Calculated properties

| Compound | Symmetry | Functional | Result |
|---|---|---|---|
| Ca₆Al₇ | R-3m, rhombohedral | DFT (r2SCAN) | interband contribution to ε_2 at 0.5 eV 106; interband contribution to ε_2 at 0.75 eV 58; interband contribution to ε_2 at 1 eV 38; interband contribution to ε_2 at 1.25 eV 26; interband contribution to ε_2 at 1.5 eV 17; interband contribution to ε_2 at 2 eV 13 |
| Sr₂CaPd₄Ga₃ | P-4m2, tetragonal | DFT (r2SCAN) | interband contribution to ε_2 at 0.5 eV 84; interband contribution to ε_2 at 0.75 eV 45; interband contribution to ε_2 at 1 eV 24; interband contribution to ε_2 at 1.25 eV 21; interband contribution to ε_2 at 1.5 eV 18; interband contribution to ε_2 at 2 eV 9.5 |
| Sr₄YZn₅ | P4/mmm, tetragonal | DFT (r2SCAN) | interband contribution to ε_2 at 3 eV 5.8; interband contribution to ε_2 at 5 eV 4.7 |
| CaAgAl₃ | I4mm, tetragonal | DFT (r2SCAN) | interband contribution to ε_2 at 0.5 eV 33; interband contribution to ε_2 at 0.75 eV 15; interband contribution to ε_2 at 1 eV 17; interband contribution to ε_2 at 1.25 eV 22; interband contribution to ε_2 at 1.5 eV 20; interband contribution to ε_2 at 2 eV 25 |
| FeNi2 | I41/amd | DFT (r2SCAN) | interband contribution to ε_2 at 0.5 eV 25; interband contribution to ε_2 at 0.75 eV 27; interband contribution to ε_2 at 1 eV 30; interband contribution to ε_2 at 1.25 eV 26; interband contribution to ε_2 at 1.5 eV 26; interband contribution to ε_2 at 2 eV 30 |
| MgZrNi | Cmcm, orthorhombic | DFT (r2SCAN) | interband contribution to ε_2 at 0.5 eV 57; interband contribution to ε_2 at 0.75 eV 47; interband contribution to ε_2 at 1 eV 34; interband contribution to ε_2 at 1.25 eV 31; interband contribution to ε_2 at 1.5 eV 31; interband contribution to ε_2 at 2 eV 19 |
| V₂W₂Cr | C2/m, monoclinic | DFT (r2SCAN) | interband contribution to ε_2 at 3 eV 21; interband contribution to ε_2 at 5 eV 19 |
| Sc₆Ge₂PSe₃ | C2/m, monoclinic | DFT (r2SCAN) | interband contribution to ε_2 at 0.5 eV 1.8; interband contribution to ε_2 at 0.75 eV 4.7; interband contribution to ε_2 at 1 eV 8.7; interband contribution to ε_2 at 1.25 eV 12; interband contribution to ε_2 at 1.5 eV 14; interband contribution to ε_2 at 2 eV 13 |
| YPd6Cu | P4/mmm | DFT (r2SCAN) | interband contribution to ε_2 at 0.5 eV 85; interband contribution to ε_2 at 0.75 eV 55; interband contribution to ε_2 at 1 eV 31; interband contribution to ε_2 at 1.25 eV 22; interband contribution to ε_2 at 1.5 eV 19; interband contribution to ε_2 at 2 eV 16 |
| MgTiRhZn | P4mm, tetragonal | DFT (r2SCAN) | interband contribution to ε_2 at 3 eV 20; interband contribution to ε_2 at 5 eV 9.1 |
| Cs₃Sr(BO₃)₂ | P-3m1, trigonal | DFT (r2SCAN) | interband contribution to ε_2 at 3 eV 0.00; interband contribution to ε_2 at 5 eV 0.08 |
| La₂Ru₃Ge₅ | Ibam, orthorhombic | DFT (r2SCAN) | interband contribution to ε_2 at 0.5 eV 44; interband contribution to ε_2 at 0.75 eV 35; interband contribution to ε_2 at 1 eV 27; interband contribution to ε_2 at 1.25 eV 25; interband contribution to ε_2 at 1.5 eV 19; interband contribution to ε_2 at 2 eV 17 |
| PdTeS | C2/m, monoclinic | DFT (r2SCAN) | interband contribution to ε_2 at 0.5 eV 23; interband contribution to ε_2 at 0.75 eV 15; interband contribution to ε_2 at 1 eV 17; interband contribution to ε_2 at 1.25 eV 17; interband contribution to ε_2 at 1.5 eV 20; interband contribution to ε_2 at 2 eV 14 |
| Zr₄IrAg | P4/mmm, tetragonal | DFT (r2SCAN) | interband contribution to ε_2 at 3 eV 13; interband contribution to ε_2 at 5 eV 9.6 |
| Sc₅Ir₄Ga | P4/mmm, tetragonal | DFT (r2SCAN) | interband contribution to ε_2 at 3 eV 9.0; interband contribution to ε_2 at 5 eV 18 |
| Zr₄SnC₃ | P6₃/mmc, hexagonal | DFT (r2SCAN) | interband contribution to ε_2 at 0.5 eV 25; interband contribution to ε_2 at 0.75 eV 23; interband contribution to ε_2 at 1 eV 29; interband contribution to ε_2 at 1.25 eV 27; interband contribution to ε_2 at 1.5 eV 22; interband contribution to ε_2 at 2 eV 20 |
| La₈Zn₂In | C2/m, monoclinic | DFT (r2SCAN) | interband contribution to ε_2 at 0.5 eV 98; interband contribution to ε_2 at 0.75 eV 68; interband contribution to ε_2 at 1 eV 53; interband contribution to ε_2 at 1.25 eV 43; interband contribution to ε_2 at 1.5 eV 33; interband contribution to ε_2 at 2 eV 22 |
| EuPdCd | Pnma, orthorhombic | DFT (r2SCAN) | interband contribution to ε_2 at 0.5 eV 65; interband contribution to ε_2 at 0.75 eV 52; interband contribution to ε_2 at 1 eV 36; interband contribution to ε_2 at 1.25 eV 23; interband contribution to ε_2 at 1.5 eV 20; interband contribution to ε_2 at 2 eV 13 |
| Ta2CuSi | Amm2 | DFT (r2SCAN) | interband contribution to ε_2 at 0.5 eV 16; interband contribution to ε_2 at 0.75 eV 25; interband contribution to ε_2 at 1 eV 25; interband contribution to ε_2 at 1.25 eV 26; interband contribution to ε_2 at 1.5 eV 27; interband contribution to ε_2 at 2 eV 21 |
| Ba₂Au₆Ga | P-3m1, trigonal | DFT (r2SCAN) | interband contribution to ε_2 at 3 eV 6.9; interband contribution to ε_2 at 5 eV 6.4 |
| NiAu5Zn4 | P4/mmm | DFT (r2SCAN) | interband contribution to ε_2 at 0.5 eV 78; interband contribution to ε_2 at 0.75 eV 46; interband contribution to ε_2 at 1 eV 30; interband contribution to ε_2 at 1.25 eV 24; interband contribution to ε_2 at 1.5 eV 19; interband contribution to ε_2 at 2 eV 12 |
| AgTeSe3 | C2/m | r²SCAN+rVV10 | interband contribution to ε_2 at 3 eV 11; interband contribution to ε_2 at 5 eV 5.6 |
| Cs2CdZnSb2 | Ibam | r²SCAN+rVV10 | interband contribution to ε_2 at 3 eV 13; interband contribution to ε_2 at 5 eV 6.0 |
| LaRhGe | P21/c | DFT (r2SCAN) | interband contribution to ε_2 at 0.5 eV 35; interband contribution to ε_2 at 0.75 eV 27; interband contribution to ε_2 at 1 eV 28; interband contribution to ε_2 at 1.25 eV 25; interband contribution to ε_2 at 1.5 eV 22; interband contribution to ε_2 at 2 eV 23 |